With DFT (r2SCAN), we obtain for ScB (space group P3m1, trigonal) (remark: the magnetic order is undecided) a site magnetic moment (max.) of 0.10 μB, a μ_0M_s of 0.00 T and a magnitude of the spin polarisation P at the Fermi energy of 8 %.

Calculations on IrCu2O5 (space group P2_1/c, monoclinic) with DFT (r2SCAN) (remark: the magnetic order is undecided) yield a site magnetic moment (max.) of 0.79 μB, a μ_0M_s of 0.00 T, a magnitude of the spin polarisation P at the Fermi energy of 0.00 % and an E(lowest non-FM order) − E(FM) of -34 meV per magnetic atom.

Calculations on V2CrFeAgCsO9 (space group P2_1/m, monoclinic) with DFT (r2SCAN) yield a site magnetic moment (max.) of 3.81 μB, a μ_0M_s of 0.00 T and an E(lowest non-FM order) − E(FM) of -25 meV per magnetic atom.

Calculations on Co6SrO11 (space group P6_3/mmc, hexagonal) with r2SCAN+U yield a site magnetic moment (max.) of 2.34 μB, a μ_0M_s of 0.00 T and an E(lowest non-FM order) − E(FM) of -5 meV per magnetic atom.

Calculations on ThCr2Si2C (space group P4/mmm) with DFT (r2SCAN) (remark: the magnetic order is undecided) yield a site magnetic moment (max.) of 1.40 μB, a μ_0M_s of 0.00 T, a magnitude of the spin polarisation P at the Fermi energy of 0.00 % and an E(lowest non-FM order) − E(FM) of -1 meV per magnetic atom.

Calculations on LaCo2AlO5 (space group P1) with r2SCAN+U yield a site magnetic moment (max.) of 2.59 μB, a μ_0M_s of 0.10 T and an E(lowest non-FM order) − E(FM) of -48 meV per magnetic atom.

With DFT (r2SCAN), we obtain for Au2Ta2Ge (space group P4/mbm, tetragonal) (remark: the magnetic order is undecided) a site magnetic moment (max.) of 0.37 μB, a μ_0M_s of 0.00 T, a magnitude of the spin polarisation P at the Fermi energy of 0.00 % and an E(lowest non-FM order) − E(FM) of -1 meV per magnetic atom.

Calculations on Ru2MnSe5 (space group P2_1, monoclinic) with r2SCAN+rVV10 yield a site magnetic moment (max.) of 4.26 μB, a μ_0M_s of 0.00 T and an E(lowest non-FM order) − E(FM) of -176 meV per magnetic atom.